Calculated properties

wurtzite GaN in P63mc, Si on Ga's site next to interstitial H, net spin 1 μB at charge +1 and 0 μB at charge 0 / DD-r2SCAN (remark: one charge is never the lowest (negative U); the pair isn't bound at some charges) / transition level ε(+/0) measured from the VBM: 1.55 eV / transition level ε(+/0) measured down from the CBM: 2.14 eV
bare Al(111), C atom (in C6H14N; bonded to H, N and 2 C; one of 2 alike) of the adsorbed product of the step SiH3(NiPr2) → SiH3* + NiPr2*, coverage 0.91 per nm² / PBEsol ΔSCF on r2SCAN+rVV10 geometries (remark: its lab check passed, but had no case like this; the product may have lower forms) / C 1s binding energy (referenced to the Fermi level, calibrated to one measured line): 285.58 eV
amorphous In-Ga-O with In:Ga = 1:2, O atom (bonded to 2 In and 1 Ga at 1.95 to 2.23 Å), undefected host, quenched structure no. 5 / r2SCAN with semicore states (remark: such values missed their lab check; a learned potential made the glass) / ¹⁷O C_Q: 3.82 MHz
amorphous Ga-Zn-O with Ga:Zn = 1:5, O atom (bonded to 2 Ga and 1 Zn; 3.10 Å from the defect) at interstitial H (charge +1; as a hydroxyl; nearest metals Ga at 2.5 Å, Zn at 2.6 Å, Zn at 2.9 Å, Zn at 2.9 Å and Zn at 3.0 Å) / LAK on r2SCAN geometries (remark: such values missed their lab check; a learned potential made the glass) / ¹⁷O C_Q: 4.39 MHz
fluorinated monoclinic HfO2(001), with 7.6 bridging F per nm², recoil ejection of Hf from the surface, kick along the outward normal to the Hf atom, which has 4 Hf-O and 2 Hf-F bonds to the surface and lies 1.13 Å below the highest atom, 1.06 nm² cell at 0 K, one trajectory after a recoil of 17.35 eV, the departing fragment being the kicked atoms with any ligands that hung on them, less any that have broken away / r2SCAN molecular dynamics (remark: may be off, as the trajectory didn't conserve energy well) / maximum decelerating force on the outgoing fragment: 6.60 eV/Å / rise of the departing fragment at the greatest force: 2.46 Å
near-interface C dangling bond (three C–Si back bonds) in polar-face 4H-SiC/SiO2 after O addition, 1.0 Å from the SiO2/4H-SiC(000-1) C-face interface (interface 2), on the 4H-SiC side / r2SCAN (remark: one site in one model; a lower structure may be missing; the passivant also bonds to other atoms; the same calculation in HSE06 missed its lab check) / defect level (0/-1) above EV of 4H-SiC: 1.35 eV
Re segregated to the coincidence interface between Mo(110) and Ti(0001), A = 1.05 nm² per solute, coincidence lattice of 15:14 surface meshes, azimuthal rotation 0.4°, Ti strained by 1.4% and -0.6% / RPBE (remark: the same calculation in r2SCAN missed its lab check; an idealized interface, with no sites tried inside the Ti; the partner has distorted; a lower, rearranged form isn't counted; may depend strongly on the coverage; the host has moments that may be an artifact) / Rice-Wang change in cleavage work per impurity atom (negative when embrittling), impurity left on the Ti side of the cleaved interface: 1.80 eV
cubic Y2O3 in Ia-3, F on O's site next to N on O's site, charge 0, atom: Y with 1 N at 2.20 Å, 4 O at 2.20 to 2.38 Å and 1 F at 2.52 Å, 2.2 Å from the defect / PBEsol ΔSCF on r2SCAN geometries (remark: such values missed their lab check, which had only other elements) / Y 3d core-level shift relative to the same site in the perfect crystal: -0.35 eV / Y 3d core-level binding energy shift relative to the average over Y sites in the perfect crystal: -0.38 eV
the aqueous cleavage of the Si-O bond of Si(OH)F2-OH by HF with H3O⁺, 3 further explicit waters, etchant at 1 mol/L, its parts already together, associative path / LC-ωPBE-D3(BJ)/SMD//B3LYP-D4 (remark: this method missed its lab check) / common logarithm of the transition-state theory (TST) rate per bond per second with 1 molar pre-associated etchant at 25 °C: 4.0
reaction HCOOH* → HCO* + OH* on Ru(0001) precovered with 1.3 dmbd per nm², 1.59 nm² cell, dmbd: 2,3-dimethylbutadiene / r2SCAN+rVV10//rev-vdW-DF2 (remark: the same calculation in rev-vdW-DF2 missed its lab check on clean surfaces' barriers; an adsorbed state may be short-lived) / reverse activation barrier from the separately adsorbed products: 0.63 eV
wurtzite ZnO in P63mc, Ag on Zn's site, charge -1, no free-carrier scattering, 1e20 defects/cm³, averaged over directions / PBEsol (partly with r2SCAN force constants) + T-matrix and Boltzmann transport (remark: the same calculation in r2SCAN missed its lab check on dopants that give free carriers; the defect's scattering is probably a little low; rough, as an atom is too loosely held to be harmonic) / lattice thermal conductivity κL at room temperature including only the force-constant perturbation of the defect: 25.9 W m⁻¹ K⁻¹
amorphous As2Se3, reaction Se-Se + H2O → Se-OH + H-Se of one molecule with one Se-Se bond, at one 2.31 Å bond picked as typical, with the attacked Se bonded to 1 Se and 1 As, and the leaving Se to 1 Se and 1 As at an angle of 103° to the bond / r2SCAN+rVV10 (remark: a learned potential made the glass) / zero-point energy correction to the pre-reaction complex energy (relative to the free gas and the empty glass): 0.07 eV / zero-point energy correction to the reaction energy (relative to the free gas and the empty glass): -0.04 eV
β-Si3N4(0001) with 6.0 NH2 and 6.0 NH per nm², band of the symmetric N-H stretch of weakly hydrogen-bonded NH2 bonded to Si (2 modes per cell) at the reacting site after the step N-H* + HfBr4 → N-HfBr3* + HBr, 1.5 nm² cell / r2SCAN+rVV10 (remark: the product may have lower forms) / mean internuclear distance r of the bonds taking part in the stretch: 1.013 Å / Cartesian spring constant between the bonded atoms along the internuclear axis: 40.9 eV/Å² / H···Br H-bond distance: 2.59 Å
NbN in P-6m2, point defect Cd(Nb) / PBEsol on r2SCAN geometries (remark: not checked against measurements; a structure wasn't relaxed in its final electronic state) / solution energy of Cd relative to bulk Cd and bulk Nb: 5.17 eV
amorphous In-Zn-O with In:Zn = 1:1, O atom (bonded to 1 In and 3 Zn at 1.89 to 2.21 Å), undefected host, quenched structure no. 5 / r2SCAN with semicore states (remark: such values missed their lab check; a learned potential made the glass) / ¹⁷O C_Q: 2.37 MHz
amorphous In2O3 (a-In2O3), O atom (bonded to 4 In; 2.47 Å from the defect) at interstitial H (charge -1; as H on metal; nearest metals In at 1.7 Å, In at 2.2 Å, In at 2.6 Å, In at 2.8 Å and In at 2.9 Å) / HSE06 on r2SCAN geometries (remark: such values missed their lab check; a learned potential made the glass; usually not the lowest form at this charge) / ¹⁷O C_Q: 1.25 MHz
single Cu atom adsorbed at the B step edge (triangular microfacet) of Ni(111) / transition-state theory on r2SCAN+rVV10 with RPBE's prefactor (remark: this method missed its lab check on barriers) / jump rate per path parallel to the step at its foot, 25 °C: 1.2e+06 s⁻¹ / jump rate per path parallel to the step at its foot, 100 °C: 2.1e+07 s⁻¹ / jump rate per path parallel to the step at its foot, 250 °C: 5.7e+08 s⁻¹ / jump rate per path parallel to the step at its foot, 400 °C: 3.5e+09 s⁻¹
Al-terminated Ni2Al3(10-11) slab with adsorbed cyclo[C(CH2CH3)CH2CH2CH2CH] / optB88-vdW//rev-vdW-DF2 (remark: the same calculation in rev-vdW-DF2 missed its lab check) / binding energy to the surface (negative if bound): -1.67 eV / formation energy relative to CH4(g) and H2(g): 4.21 eV
MgZn7Se8 in F-43m, point defect Pb(Mg), ordered phase of the alloy / r2SCAN with HSE06 band edges / zero-phonon line (ZPL) for electron capture at q = +1: 1.33 eV / Franck-Condon shift dFC for capture of an electron by a center of charge +1: 0.25 eV / mean phonon energy ħω for electron capture at q = +1: 24 meV / S (Huang–Rhys, lower bound) for e⁻ capture at q = +1: 10.2 / classical electron capture barrier ΔEb (initial charge +1): 1.17 eV / emission linewidth at room temperature for electron capture by the +1 charge state: 0.28 eV
the fifth transition state in the aqueous cleavage of the Ge-N bond of GeF3-NHGe(OH)3 (a cluster model of the oxidised surface of a nitride of Ge) by acid hydrolysis with H3O⁺, 3 further explicit waters, etchant at 1 mol/L, associative path; at this point: Ge-N breaks / ωB97M-V/SMD//B3LYP-D4 / IAO atomic charge at the Ge centre: 1.90 e / q_IAO(leaving N): -0.96 e
amorphous In-Ga oxide (In:Ga = 3:1), In atom (with a share of the trapped electrons; neighbours O at 2.12, 2.26, 2.41, 2.46 and 2.53 Å; nearest metal Ga at 3.24 Å; 1.85 Å from the defect) at an O vacancy (charge 0; the missing O was bonded to 2 In and 1 Ga; nearest metals In at 1.9 Å, In at 2.1 Å, Ga at 2.1 Å, In at 3.4 Å and In at 3.5 Å) / r2SCAN ΔSCF (remark: not checked against measurements; a learned potential made the glass; it may ionize in a larger cell) / In 3d XPS binding energy shift vs. the mean over In atoms in the defect-free film: -0.43 eV
alpha-cristobalite SiO2 (101) surface carrying 4.9 × 10¹⁴ single silanols/cm², band of the O-H stretch of OH bonded to Hf (the 3rd highest in wavenumber of 3 such; one mode per cell) at the reacting site after the step O-Hf(C5H5)(OH)2* + H2O → O-Hf(OH)3* + CpH (earlier: HfCp(NMe2)3 binds at O-H and loses NMe2 as HNMe2, then H2O replaces the grafted group's NMe2 with OH, releasing HNMe2 (twice)), A_cell = 1.6 nm² / PBEsol (remark: the product may have lower forms) / mean internuclear distance r of the bonds taking part in the stretch: 0.972 Å
TiSi2 in Fddd, randomly placed Ar atoms on Si sites, 2.9 per 100 lattice sites, or 4% of the Si sites, atoms at rest, averaged over directions / PBEsol + Kubo-Greenwood / residual (zero-temperature) resistivity: 79.3 μΩ-cm / ratio of residual resistivity ρ0 to defect content: 28 μΩ cm per % of sites
a-In–Ga–Zn–O with cation ratio In:Ga:Zn = 2:3:1, O atom (neighbours Ga at 1.84 Å (which has 4 O), Ga at 1.91 Å (5 O), In at 2.37 Å (5 O), In at 2.39 Å (6 O); 3.91 Å from the defect) at an O vacancy holding one H (charge -1; as H on metal; the missing O was bonded to 2 In, 1 Ga and 1 Zn; nearest metals In at 1.7 Å, Zn at 2.2 Å, Ga at 2.3 Å, In at 3.1 Å and Ga at 3.4 Å) / LAK ΔSCF on r2SCAN geometries (remark: not checked against measurements; a learned potential made the glass; it may ionize in a larger cell; metals trap two of the electrons, and in HSE06 such forms are almost never as stable as charge +1; without the cell's charged background, about 0.2 eV higher per unit of positive charge) / O 1s XPS binding energy shift vs. the mean over O atoms in the defect-free film: 0.36 eV